1. Rh(CH2CHCH2)2* + H* → Rh(CH2CHCH2)* + CH3CHCH2* on RhAl(110) (Al/Rh termination): harmonic transition-state theory on r²SCAN+rVV10//rev-vdW-DF2 (remark: the same calculation in rev-vdW-DF2 missed its lab check on barriers) log10 of the forward rate constant in s⁻¹ (200 °C, per site at unit coverages) 2.7, log10 of the forward rate constant in s⁻¹ (300 °C, per site at unit coverages) 4.7, log10 of the forward rate constant in s⁻¹ (400 °C, per site at unit coverages) 6.0, log10 of the backward rate constant in s⁻¹ (300 °C, per site at unit coverages) 7.6
2. CH2CHC(ads) → CHCHC(ads) + H(ads) on the Rh(111) surface: harmonic transition-state theory on optB88-vdW//rev-vdW-DF2 (remark: the same calculation in rev-vdW-DF2 missed its lab check on barriers) log10 of the forward rate constant in s⁻¹ (200 °C) 7.2, log10 of the forward rate constant in s⁻¹ (300 °C) 8.2, log10 of the forward rate constant in s⁻¹ (400 °C) 9.0, log10 of the backward rate constant in s⁻¹ (300 °C, per site at unit coverages) 8.3
3. surface reaction CHCHCH_ads → C2H2_ads + CH_ads over Ni(111): harmonic transition-state theory on optB88-vdW//rev-vdW-DF2 (remark: the same calculation in rev-vdW-DF2 missed its lab check on barriers; the saddle has no imaginary mode on a rigid slab; the barrier may be too low, as DFT didn't follow the whole path) log10 of the forward rate constant in s⁻¹ (200 °C) 4.5, log10 of the forward rate constant in s⁻¹ (300 °C) 6.0, log10 of the forward rate constant in s⁻¹ (400 °C) 7.0, log10 of the backward rate constant in s⁻¹ (300 °C, per site at unit coverages) 3.5
4. reaction Al(CH3CH(CH2)CH3)(Cp)* → Al(Cp)* + CH3CH(CH2)CH3* on Al-terminated θ-CuAl2(001): harmonic transition-state theory on RPBE//rev-vdW-DF2 (remark: a bond is so stretched that an adsorbate may be little more than its pieces; the path may not begin at the reactant's pose) log10 of the forward rate constant in s⁻¹ (200 °C) 10.4, log10 of the forward rate constant in s⁻¹ (300 °C) 11.0, log10 of the forward rate constant in s⁻¹ (400 °C) 11.5
5. the reaction C2* → 2 C* on Ru(10-11): harmonic transition-state theory on r²SCAN+rVV10//rev-vdW-DF2 (remark: the same calculation in rev-vdW-DF2 missed its lab check on barriers) log10 of the forward rate constant in s⁻¹ (200 °C) 7.3, log10 of the forward rate constant in s⁻¹ (300 °C) 8.3, log10 of the forward rate constant in s⁻¹ (400 °C) 9.0, log10 of the backward rate constant in s⁻¹ (300 °C, per site at unit coverages) -6.9
6. reaction Co(iPr-dad)2* → Co(CH3CH(CH3)NCHCNCH(CH3)CH3)(iPr-dad)* + H* on Si-terminated CoSi2(111), iPr-dad: 1,4-diisopropyl-1,4-diazabutadiene: harmonic transition-state theory on optB88-vdW//rev-vdW-DF2 (remark: the same calculation in rev-vdW-DF2 missed its lab check on barriers) log10 of the forward rate constant in s⁻¹ (200 °C) 4.6, log10 of the forward rate constant in s⁻¹ (300 °C) 6.1, log10 of the forward rate constant in s⁻¹ (400 °C) 7.1, log10 of the reaction probability per collision from the gas (300 °C) -0.3
7. the reaction Al(C2H5)3I* → Al(C2H5)2I* + C2H5* on Al/Sc-terminated Al3Sc(111): harmonic transition-state theory on r²SCAN+rVV10//rev-vdW-DF2 (remark: the same calculation in rev-vdW-DF2 missed its lab check on barriers; no saddle, as the path falls straight to the products) log10 of the forward rate constant in s⁻¹ (200 °C) 7.3, log10 of the forward rate constant in s⁻¹ (300 °C) 8.1, log10 of the forward rate constant in s⁻¹ (400 °C) 8.6
8. the reaction COOH* → CO* + OH* on Si-terminated tetragonal WSi2(112): harmonic transition-state theory on rev-vdW-DF2 (remark: this method missed its lab check on barriers) log10 of the forward rate constant in s⁻¹ (200 °C) 5.7, log10 of the forward rate constant in s⁻¹ (300 °C) 7.2, log10 of the forward rate constant in s⁻¹ (400 °C) 8.3, log10 of the backward rate constant in s⁻¹ (300 °C, per site at unit coverages) -1.3
9. surface reaction Ti(CH3C(CH2)CH3)(CH3)Cl2(ads) → Ti(CH3)Cl2(ads) + CH3C(CH2)CH3(ads) on Al-terminated Al3Ti(110): harmonic transition-state theory on rev-vdW-DF2 (remark: this method missed its lab check on barriers; the saddle is mainly another motion than the bond's breaking) log10 of the forward rate constant in s⁻¹ (200 °C) 4.7, log10 of the forward rate constant in s⁻¹ (300 °C) 6.1, log10 of the forward rate constant in s⁻¹ (400 °C) 7.1, log10 of the backward rate constant in s⁻¹ (300 °C, per site at unit coverages) 5.1
10. bond scission in adsorbed NH2 yielding NH* + H* on the Si/Ti-terminated (131) plane of the C54 polymorph of TiSi2 (Miller indices for a < b < c): harmonic transition-state theory on r²SCAN+rVV10//rev-vdW-DF2 (remark: the same calculation in rev-vdW-DF2 missed its lab check on barriers) log10 of the forward rate constant in s⁻¹ (200 °C) 2.4, log10 of the forward rate constant in s⁻¹ (300 °C) 4.3, log10 of the forward rate constant in s⁻¹ (400 °C) 5.6, log10 of the backward rate constant in s⁻¹ (300 °C, per site at unit coverages) -0.5
11. elementary step RuCl(CO)* → RuCl* + CO* over the Al termination of RuAl(100) in the presence of preadsorbed iodine (5.6 atoms/nm²), lateral cell area: 1.07 nm²: harmonic transition-state theory on RPBE//rev-vdW-DF2 (remark: the barrier may be too high, as the path starts above the reactants' lowest state; the saddle has no imaginary mode on a rigid slab; the surface itself rearranges) log10 of the forward rate constant in s⁻¹ (200 °C) -5.3, log10 of the forward rate constant in s⁻¹ (300 °C) -2.1, log10 of the forward rate constant in s⁻¹ (400 °C) 0.2
12. the reaction CH3NH* → CH3* + NH* on Ni-terminated δ-Ni2Si(100) (axes b < a < c): harmonic transition-state theory on r²SCAN+rVV10//rev-vdW-DF2 (remark: the same calculation in rev-vdW-DF2 missed its lab check on barriers) log10 of the forward rate constant in s⁻¹ (200 °C) -3.7, log10 of the forward rate constant in s⁻¹ (300 °C) -0.7, log10 of the forward rate constant in s⁻¹ (400 °C) 1.5, log10 of the backward rate constant in s⁻¹ (300 °C, per site at unit coverages) 0.4